Simulation summary

- low quartz (SiO$_2$), pair made of Al on the Si site and S on the O site (Al$_{\mathrm{Si}}$–S$_{\mathrm{O}}$), charge +2, spin 1/2, about C1 symmetry, nucleus: O with 2 Si at 1.62 to 1.63 Å, 2.85 Å from the atom with the most spin: PBEsol on HSE06 geometries isotropic ¹⁷O hyperfine coupling a -11.6 MHz, axial ¹⁷O hyperfine coupling b (A∥ = a + 2b) -5.33 MHz, quadrupole coupling eQVzz/h of ¹⁷O -4.89 MHz, net spin on the atom (in its Voronoi cell) 0.037 electrons
- hexagonal HfB$_2$ [P6/mmm, No. 191], Cl trapped at a vacancy of Hf, Cl next to 4 B and 2 Hf: r2SCAN meta-GGA Bader charge of Cl -0.66 e, Bader volume of Cl 14.3 Å³
- GaN, pair made of Be on the Ga site and Zn on the Ga site (Be$_{\mathrm{Ga}}$–Zn$_{\mathrm{Ga}}$), charge -1, spin 1/2, about C1 symmetry, nucleus: Ga with 4 N at 1.94 to 1.97 Å, 3.45 Å from the atom with the most spin: r2SCAN on HSE06 geometries (remark: the isotropic part lacks core polarization; in a test radical the isotropic part was over 25% off the all-electron value) isotropic ⁶⁹Ga hyperfine coupling a -20.4 MHz, axial ⁶⁹Ga hyperfine coupling b (A∥ = a + 2b) 0.57 MHz
- symmetric Σ5 [001] tilt grain boundary on the (210) plane of CsCl-type RuAl containing Cu in place of Ru, 2.51 solute atoms per nm²: PBEsol + Landauer transport (remark: the same calculation in r2SCAN missed its lab check on pure metals' clean boundaries; the solute hardly binds there; the solute's site lies off the boundary plane; may not be converged) specific resistance added to the clean boundary's 0.070 fΩ m², specific resistance 1.77 fΩ m², mean electron reflection probability 70.3 %, Landauer conductance per area 0.3982 ×10¹⁵ S/m²
- near-interface H interstitial in the o-HfO$_2$(100)/a-SiO$_2$ stack, 6.1 Å into the orthorhombic HfO2 from interface 2, bonded to 1 O at charge +1, bonded to 2 Hf at charge -1: r2SCAN meta-GGA (remark: one site in one model; the H stays a proton, with its electrons on the stack's own atoms; its depth differs with its charge; the same calculation in HSE06 missed its lab check) effective correlation energy U (charge 0) -3.06 eV
- *CH$_3$C(CH$_2$)CH$_3$ → *CH$_3$C(CH)CH$_3$ + *H over Ni(111): harmonic transition-state theory on RPBE//rev-vdW-DF2 log10 of the backward rate constant in s⁻¹ (300 °C, per site at unit coverages) 7.8, log10 of the reaction probability per collision from the gas (300 °C) -10.6
- amorphous Ga-Zn oxide (Ga:Zn = 5:1), Ga atom (bonded to 5 O; 3.87 Å from the defect) at an O vacancy (charge +2; the missing O was bonded to 3 Ga and 1 Zn; nearest metals Zn at 2.3 Å, Ga at 2.4 Å, Ga at 2.5 Å, Ga at 2.6 Å and Ga at 3.2 Å): r2SCAN meta-GGA (remark: such values missed their lab check; a learned potential made the glass; includes a lasting rearrangement of the glass) quadrupole coupling C_Q of ⁷¹Ga -27.3 MHz, field-gradient asymmetry η 0.27
- non-crystalline Ga-Zn oxide of metal composition Ga:Zn = 1:1, Ga atom (bonded to 4 O; 3.94 Å from the defect) at interstitial H (charge -1; as a hydroxyl; nearest metals Zn at 2.2 Å, Zn at 2.4 Å, Ga at 2.5 Å, Ga at 3.0 Å and Ga at 3.0 Å): r2SCAN meta-GGA (remark: not checked against measurements; a learned potential made the glass; metals trap two of the electrons; includes a lasting rearrangement of the glass; without the cell's charged background, about 0.2 eV higher per unit of positive charge; with the core hole its sign may differ) initial-state Ga 1s binding-energy shift (relative to its element's mean in the defect-free film) 0.09 eV, initial-state Ga 1s binding-energy shift (relative to the same atom without the defect) -0.10 eV
- bond scission of adsorbed CH$_3$NH$_2$ that gives CH$_3$* and NH$_2$* on the Al-terminated (100) surface of NiAl: harmonic transition-state theory on rev-vdW-DF2 (remark: this method missed its lab check on barriers) log10 of the forward rate constant in s⁻¹ (200 °C) -4.5, log10 of the forward rate constant in s⁻¹ (300 °C) -1.4, log10 of the forward rate constant in s⁻¹ (400 °C) 0.8, log10 of the backward rate constant in s⁻¹ (300 °C, per site at unit coverages) -16.8, log10 of the reaction probability per collision from the gas (300 °C) -5.8
- ordered Hf$_{0.5}$Zr$_{0.5}$O$_2$ [P-1, No. 2], Co on the Zr site (Co$_{\mathrm{Zr}}$), an ordered alloy: DD-RSH-CAM (remark: this method missed its lab check on levels) zero phonon line (electron capture at charge -1) 3.77 eV, relaxation energy (electron capture at charge -1) 1.27 eV, mean phonon energy (electron capture at charge -1) 73 meV, lower bound on the Huang Rhys factor (electron capture at charge -1) 17.3, classical barrier to nonradiative capture (electron capture at charge -1) 1.23 eV, emission peak if radiative (electron capture at charge -1) 2.50 eV
- cluster of 4 Ru atoms on a MoTe$_2$ monolayer, lowest form found, unreacted with the surface: DFT (PBEsol) (remark: the same calculation in r2SCAN+rVV10 missed its lab check; rests on an intact structure that is metastable against reacting with the surface) energy per atom relative to the bulk metal 2.88 eV, binding energy per atom against free atoms (positive if bound) 4.89 eV, energy to split into adsorbed clusters of 2 and 2 atoms 4.16 eV
- zinc-blende CdTe [F-43m], P on Te's site next to interstitial H, charge 0, C3v symmetry, local vibrational mode: the 2nd highest of 4, a bend or wag of H across its bond to P, 2-fold degenerate: PBEsol at r2SCAN's lattice (remark: the structure may be metastable in r2SCAN) harmonic wavenumber (64-site cell, one k-point) 514 cm-1
- amorphous hydrogenated silicon carbonitride (a-SiCN:H) containing 21 at.% hydrogen (Si$_{46}$N$_{32}$C$_{26}$H$_{28}$ model), reaction Si-N + HCl → Si-Cl + H-N of one molecule with one Si-N bond, at one 1.71 Å bond picked for a low transition state and as typical, with the attacked Si bonded to 1 H and 3 N, and the leaving N to 1 H and 2 Si at angles of 92° and 131° to the bond: r2SCAN+rVV10 (remark: the glass is a bond-switching model; this glass's gap and easiest reactions may be those of defects; the attacked bond doesn't fully break) zero-point correction to the reaction energy (from the free gas and the empty glass) 0.17 eV
- C [Fd-3m], Mg on C's site next to Sn on C's site, charge +1, spin 1/2, about Cs symmetry, nucleus: C with 4 C at 1.52 to 1.55 Å, 4.76 Å from the atom with the most spin, mean of 2 alike: DD-PBE0 on HSE06 geometries isotropic ¹³C hyperfine coupling a 5.96 MHz, axial ¹³C hyperfine coupling b (A∥ = a + 2b) 1.82 MHz, net spin on the atom (in its Voronoi cell) 0.012 electrons
- oxygen vacancy near the interface between Al$_2$O$_3$ and Ga-terminated GaAs(001), 0.1 Å into the amorphous Al2O3 from interface 2, the lower cation-terminated (001) face of GaAs against Al2O3, at a site bonded to 1 Al + 2 Ga: HSE06 hybrid DFT (remark: one site in one model) net spin moment (charge state -2) 0.00 μB, shortest distance across the vacancy, Al-Ga (charge state -2) 2.49 Å
- monoclinic HfO$_2$, pair made of In on the Hf site and Zr on the Hf site (In$_{\mathrm{Hf}}$–Zr$_{\mathrm{Hf}}$), charge +1, spin 1, about C1 symmetry: HSE06 hybrid DFT net spin on all the Hf atoms -0.05 electrons, net spin on all the In atoms 0.00 electrons, net spin on all the O atoms 2.07 electrons, net spin on all the Zr atoms -0.02 electrons
- bare (010)-oriented β-Ga$_2$O$_3$ surface, F atom (in F5W; bonded to W; F-W 1.87 Å; one of 2 alike) of reacted WF6 (split into F5W (on Ga and O) and F (on Ga)), coverage 0.73 per nm²: PBEsol ΔSCF on r2SCAN+rVV10 geometries (remark: its lab check passed, but had no case like this; the surface is metastable, as it has a lower form; other products may be lower) core-level F 1s binding energy (from the vacuum level of the adsorbate-free surface, calibrated to one measured line) 691.05 eV
- non-crystalline In-Zn oxide of metal composition In:Zn = 1:5, Zn atom (neighbours O at 1.83, 1.86 and 1.95 Å; nearest metal Zn at 2.95 Å; 2.75 Å from the defect) at interstitial H (charge +1; as a hydroxyl; nearest metals Zn at 2.2 Å, Zn at 2.3 Å, Zn at 2.5 Å, Zn at 2.8 Å and Zn at 2.9 Å): LAK on r2SCAN geometries (remark: such values missed their lab check; a learned potential made the glass) quadrupole coupling C_Q of ⁶⁷Zn 59.0 MHz, field-gradient asymmetry η 0.37
- ZnSe, pair made of Li on the Zn site and N on the Se site (Li$_{\mathrm{Zn}}$–N$_{\mathrm{Se}}$), in its lowest form at each charge: HSE06 hybrid DFT (remark: not checked against measurements) lowest principal value of the elastic dipole (positive if it expands the crystal) (charge -1, Fermi level at the valence band top) -8.5 eV, middle principal value of the elastic dipole (positive if it expands the crystal) (charge -1, Fermi level at the valence band top) -8.5 eV, highest principal value of the elastic dipole (positive if it expands the crystal) (charge -1, Fermi level at the valence band top) -6.1 eV
- N diffusion along the Σ9 (114)[1-10] symmetric tilt grain boundary in bcc Ta: DFT (PBEsol) (remark: the same calculation in r2SCAN missed its lab check) activation energy including any defect formation (along [1-10]) 2.02 eV, activation energy including any defect formation (along [22-1]) 2.02 eV, activation energy in the easiest direction minus the bulk's 0.47 eV, activation energy in the easiest direction minus the bulk's, plus the segregation energy -0.09 eV
- amorphous In-Zn oxide (In:Zn = 5:1), In atom (with a share of the trapped electrons; neighbours O at 2.06, 2.13, 2.16 and 2.21 Å; nearest metal In at 3.02 Å; 2.19 Å from the defect) at an O vacancy (charge 0; the missing O was bonded to 3 In; nearest metals In at 1.8 Å, In at 1.9 Å, In at 2.2 Å, Zn at 3.4 Å and Zn at 3.5 Å): r2SCAN ΔSCF (remark: not checked against measurements; a learned potential made the glass; it may ionize in a larger cell; includes a lasting rearrangement of the glass) core-level In 3d binding-energy shift (relative to its element's mean in the defect-free film) 0.25 eV
- first transition state of wet HF etching of the Si-N bond in Si(NHSiH$_3$)$_2$(NH$_2$)-NHSiH$_3$, a silicon nitride cluster model, with HCl in the solution, 3 further explicit waters, etchant at 1 mol/L, its parts already together, associative path; at this point: Si-F forms and H transfer: B3LYP-D4/C-PCM Si-N distance (bond to the leaving group) 1.711 Å, magnitude of the imaginary frequency 106 cm-1, Si-F distance (forming bond) 2.424 Å, angle between the forming bond and the bond to the leaving group 78 degrees
- monoclinic ZrO$_2$ [P2$_1$/c, No. 14], pair made of Ge on the Zr site and Nb on the Zr site (Ge$_{\mathrm{Zr}}$–Nb$_{\mathrm{Zr}}$), in its lowest form at each charge: HSE06 hybrid DFT (remark: the supercell may bias an open shell's anisotropy; not checked against measurements) slope of the formation energy with tensile biaxial strain in the (001) plane (charge -2, Fermi level at the valence band top) -163 meV/%, slope of the formation energy with tensile strain under uniaxial stress along [100] (charge -2, Fermi level at the valence band top) -126 meV/%
- a-SiC:H (42 at.% H, Si$_{40}$C$_{44}$H$_{60}$), reaction Si-H + HBr → Si-Br + H2 of one molecule with one Si-H bond, at one 1.48 Å bond picked as typical, with the attacked Si bonded to 1 H, 1 C and 2 Si, and the leaving H to 1 Si: PBE0-D3(BJ) on r2SCAN+rVV10 geometries (remark: the glass is a bond-switching model) theoretical gap of the cell at Γ (before the molecule comes) 4.57 eV, theoretical gap of the cell at Γ (in the product) 4.30 eV